* triclinic N4Nb4O3S (P1): DFT-PBEsol formation energy -1.55 eV/atom
* orthorhombic MoNi2 (Cmcm): hybrid DFT (HSE06) formation energy 0.09 eV/atom
* orthorhombic MoTi3 (Immm): MS0 (remark: doubtful: it includes the strain energy of another functional's geometry) formation energy -0.04 eV/atom
* K2ScCl5 (P4/mmm): PET-OMat-S (machine-learned potential) formation energy -2.21 eV/atom
* trigonal Mn2S6Sn (P-3m1): DFT (r2SCAN) (remark: doubtful: it includes the strain energy of another functional's geometry) formation energy -0.66 eV/atom
* tetragonal Al3FeMn2 (P4/mmm): MACE-MPA-0 (machine-learned potential) formation energy -0.31 eV/atom
* monoclinic BiIn2SbTe6 (Cm): rev-vdW-DF2 (remark: doubtful: it includes the strain energy of another functional's geometry) formation energy -0.20 eV/atom
* orthorhombic Au5Mn (Cmmm): hybrid DFT (HSE06) formation energy -0.19 eV/atom
* trigonal Ag2SrTe2 (P-3m1): SCAN (remark: doubtful: it includes the strain energy of another functional's geometry) formation energy -0.81 eV/atom
* hexagonal Fe3PbSn2 (P-6m2): hybrid DFT (HSE06) formation energy 0.09 eV/atom
* orthorhombic BaLaSi2 (Cmcm): DFT (LDA) (remark: doubtful: it includes the strain energy of another functional's geometry) formation energy -0.62 eV/atom
* tetragonal AsLaPd (I4_1md): MS-PBEl formation energy -1.29 eV/atom
* monoclinic HfSSe3Sn (Cm): PET-OMat-S+D3(BJ) (machine-learned potential) formation energy -0.92 eV/atom
* tetragonal CInNiRh2 (P4/mmm): DFT (LDA) formation energy -0.14 eV/atom
* In2Ga4PSb5 (P3m1): DFT (r2SCAN) formation energy -0.23 eV/atom
* tetragonal Cu3HfS4 (I-42m): DFT-PBEsol formation energy -0.66 eV/atom
* monoclinic La4NiPt3Zn2 (Cm): PET-OMat-S (machine-learned potential) formation energy -0.81 eV/atom
* rhombohedral Li2NbO6Sb (R-3): DFT (LDA) (remark: doubtful: it includes the strain energy of another functional's geometry) formation energy -2.49 eV/atom
* YLuCu2Te4 (P2/m): DFT-PBEsol formation energy -0.85 eV/atom
* tetragonal Ca2InPt (P4/mmm): rev-vdW-DF2 formation energy -0.68 eV/atom
* CaCdO2 (Pnma): DFT (LDA) (remark: doubtful: it includes the strain energy of another functional's geometry) formation energy -2.21 eV/atom
* rhombohedral ordered ZnSe0.4Te0.6 (R3m): r²SCAN-L (remark: doubtful: it includes the strain energy of another functional's geometry) formation energy -0.62 eV/atom
* Cd2Pb2SeTe3 (R3m): DFT (LDA) formation energy -0.25 eV/atom
* La2RhAuC (P4/mmm): r²SCAN+D3(BJ)+SOC formation energy -0.64 eV/atom